We ran r2SCAN+rVV10 on a surface Ta atom (bonded to 10 Ta, and to 2 C and W of the adsorbate; level with the adsorbate-free surface's top heavy atom) beside reacted W(CO)6 (split into C5O5W (on Ta) and CO (on Ta)) on clean (110) surface of tantalum (adsorbed at a surface density of 0.81 × 10¹⁴ per cm²) (remark: other products may be lower) and found that its shortest bond length Ta-Ta is 2.74 Å, its longest bond length Ta-Ta is 3.63 Å, its bond length Ta-C (to the adsorbate) is 2.12 Å and its bond length Ta-W (to the adsorbate) is 2.72 Å.